DFT results

Calculations on the 16-cation-layer rutile (P42/mnm) TiO2(001) slab in vacuum (before adsorption) with PBEsol on r2SCAN+rVV10 geometries (remark: not checked against measurements) yield a surface energy σ (mean of both faces) of 1.35 J m-2 and a vacuum-level difference ΔE_vac between the two sides (absolute value) of 0.01 eV.

Calculations on an M-phase (P21/c) Hf0.5Zr0.5O2 (-111) film with 5 layers of metal ions and vacuum on both sides (Hf and Zr alternating plane by plane, 2 surface O swapped one-for-one for NH on each side of a cell of area 44 Å²) with one-shot HSE06 on r2SCAN+rVV10 orbitals and geometries (remark: not checked against measurements) yield a surface energy σ (mean of both faces, relative to the crystal and free NH3 and H2O at 0 K) of 1.76 J m-2, an excess energy over the bulk monoclinic (P21/c) polymorph and free NH3 and H2O molecules at 0 K of 483.0 meV per cation and a ΔE per O → NH substitution vs. the bare slab (NH3 in, H2O out, negative if favorable) of 0.930 eV.

Calculations on a freestanding (100)-oriented ZrO2 thin film 6 cation layers thick, cut from the ferroelectric orthorhombic Pca2_1 phase (polar c axis, 1 NH substituting for O per face in a 26 Å² surface cell) with one-shot HSE06 on r2SCAN+rVV10 orbitals and geometries (remark: not checked against measurements) yield a surface energy σ (mean of both faces, relative to the crystal and free NH3 and H2O at 0 K) of 2.04 J m-2, an excess energy over the bulk monoclinic (P21/c) polymorph and free NH3 and H2O molecules at 0 K of 607.3 meV per cation, an E(parent bulk) − E(monoclinic P21/c bulk) of 62.4 meV per cation and a ΔE per O → NH substitution vs. the bare slab (NH3 in, H2O out, negative if favorable) of 1.065 eV.

With one-shot HSE06 on r2SCAN+rVV10 orbitals and geometries, we obtain for a free-standing (110) film of 12 cation layers cut from monoclinic (P21/c) HfO2 (bare) (remark: not checked against measurements) a surface energy σ (mean of both faces) of 1.52 J m-2 and an E − E(bulk monoclinic P21/c) of 298.7 meV per cation.

Calculations on the (102) facet of Ni2Si (dinickel silicide) in Pnma (outer planes as cut: Si/Si/Si/Si at depths of 0.0/0.1/0.2/0.3 Å, axes: 5.0 × 3.7 × 7.0 Å) with optB88-vdW//rev-vdW-DF2 (remark: not checked against measurements) yield a surface energy σ (at mid-range chemical potentials) of 2.14 J m-2.

Calculations on the (001) facet of WSi2 (tungsten disilicide) in I4/mmm (outer planes as cut: Si/W/Si/Si at depths of 0.0/1.3/2.6/3.9 Å, axes: 3.2 × 3.2 × 7.9 Å) with rev-vdW-DF2 (remark: not checked against measurements) yield a surface energy σ of 2.66 J m-2.

With LDA on r2SCAN+rVV10 geometries, we obtain for free-standing rs-ZnO(110) (bulk space group Fm-3m, thickness of 16 cation layers) (before adsorption) (remark: not checked against measurements) a surface energy σ (mean of both faces) of 1.82 J m-2, an E − E_bulk(wurtzite, P63mc) of 399.3 meV per cation, an energy of the crystal that it was cut from relative to the bulk wurtzite (P63mc) phase of 216.6 meV per cation and a vacuum-level difference ΔE_vac between the two sides (absolute value) of 0.00 eV.